First-principles data

When B2 TiRu in Pm-3m is calculated with MS-PBEl, the electronic density of states near the Fermi level (within about 0.4 eV) is 0.241 states/eV per atom.

We ran HISS on a (100)-oriented surface of La-Cu compound La3Cu in Pnma (3.5 Å slab) (remark: doubtful: it includes the strain energy of another functional's geometry) and found that its surface energy per unit area is 0.98 J/m^2.

When the neutral point defect Va_S in NaLiH2S2 in C2 (24-atom supercell, referenced to the pure elements) is calculated with r²SCAN+D4 (remark: doubtful: it includes the strain energy of another functional's geometry), the energy of formation is 2.63 eV.

When the point defect Sn_Ga in Mn-Cu-Ga compound MnCu2Ga in P4/mmm (1 of 8 replaced) is calculated with r²SCAN, the energy of substitution is 0.66 eV.

We ran PET-MAD-S 1.6 (machine-learned potential) on Bi3SbS6(100) in Cmc21 (10.9 Å slab) (remark: doubtful: the cells may differ in a second way, such as a distortion that only some of them made, so their differences needn't come from the stated change) and found that its surface energy per unit area is 0.08 J/m^2.

When the (010) surface of LaCuO3 in Pbcm (19.0 Å film) is calculated with HSE, the EA is 3.70 eV.

When the point defect Cd_Al in lithium aluminum oxide LiAlO2 in I41/amd (1 of 10 replaced) is calculated with r²SCAN, the energy of substitution is 8.37 eV.

We ran GGA-PBEsol on a (001)-oriented surface of magnesium rhodium germanide MgRh4Ge6 in I-42m (4.5 Å slab) (remark: doubtful) and found that its electronic density of states near the Fermi level (within about 0.2 eV) is 0.783 states/eV per atom.

We ran DFT-LDA on the (010) surface of Ag2MnCr2S6 in C2/m (5.1 Å film) and found that its maximum site-projected spin moment is 2.993 μB.

We ran GGA-PBEsol on a (100)-oriented surface of strontium indium iodide SrIn2I4 in C2/m (18.2 Å slab) and found that its surface energy per unit area is 0.06 J/m^2.

We ran PET-MAD-S 1.6 (machine-learned potential) on the (100) surface of Mg2Cd2HgTe5 in Imm2 (6.9 Å film) and found that its surface energy per unit area is 0.34 J/m^2.

We ran r²SCAN on a neutral S vacancy (site 1 of 6) in CdHg3Zn2S6 in P3m1 (36-atom cell, from the pure elements) and found that its energy of formation is 1.69 eV.

We ran GGA-PBEsol on the neutral point defect Va_Re in plutonium rhenium boride PuReB2 in Pnma (supercell of 32 atoms) and found that its avg. 1NN radial relaxation around the defect (+ outward, − inward) is 0.043 Å and its greatest distance moved by any host atom is 0.309 Å.

When the Ir-Pt compound Ir2Pt in Cmcm is calculated with r²SCAN, the unit-cell edge length a is 3.864 Å, the lattice parameter b is 11.67 Å, the c lattice constant is 3.872 Å, the ρ is 22.04 g cm⁻³, the average nearest-neighbor distance ⟨dNN⟩ is 2.707 Å and the minimum atomic pair distance r_min is 2.698 Å.

We ran optB88-vdW on pyrite-type PdF2 and found that its electronic density of states near the Fermi level (within about 0.4 eV) is 0.747 states/eV per atom.

When the Rh-Au-In compound Rh2AuIn in P4/mmm is calculated with PBEsol+DMFT, the max. long-lived d moment (PM state) is 0.173 μB and the max. d-shell μ_inst is 1.191 μB.

We ran HSE on Mg4Pb8Se11I in P-3m1 and found that its theoretical widest gap in the density of states around EF is 0.636 eV and its theoretical energy separation between the highest filled and lowest empty states is 0.000 eV.

When the neutral point defect In_Au in Sr-Ir-Au-In compound Sr2IrAuIn4 in Amm2 (32-atom supercell, referenced to the pure elements) is calculated with vdW-DF3-opt2 (remark: doubtful: it includes the strain energy of another functional's geometry), the energy of formation is 0.85 eV.

We ran GGA-PBEsol on Ni3GeSe4(100) in I-42m (13.4 Å slab) and found that its theoretical VBM–CBM gap is 0.00 eV.

We ran GGA-PBEsol on Po(10-10) in R-3m (8.2 Å slab) and found that its electronic density of states near the Fermi level (within about 0.2 eV) is 0.357 states/eV per atom.

When FeNiB in Pnma is calculated with r²SCAN, the unit-cell edge length a is 5.528 Å, the lattice parameter b is 3.097 Å and the c lattice constant is 6.331 Å.

We ran GGA-PBEsol on Ga3AlSb4 in Amm2 and found that its enthalpy of formation is -0.13 eV atom⁻¹.

We ran HISS on the zinc vanadium oxide Zn2VO4 in Imma and found that its theoretical widest gap in the density of states around EF is 3.944 eV, its theoretical energy separation between the highest filled and lowest empty states is 3.944 eV and its maximum site-projected spin moment is 0.855 μB.

When the chromium manganese zinc fluoride Cr2MnZnF8 in C2/m is calculated with r²SCAN (remark: not the ground state), the maximum site-projected spin moment is 4.388 μB.